crystal	system	theory	nearest-neighbor distance from the molecule's Al to surface W [Å]	nearest-neighbor distance from the molecule's O to surface W [Å]	elevation of the precursor's Al above the highest non-hydrogen atom of the undisturbed layer [Å]
clean W(110) surface	isopropoxodimethylaluminium adsorbed on a full inhibitor layer of aniline (bound by aniline → C6H6N* + ½ H2; 2.0 per nm²), less one molecule per cell,, 1.48 nm² supercell	r2SCAN+rVV10	2.78	2.16	-0.1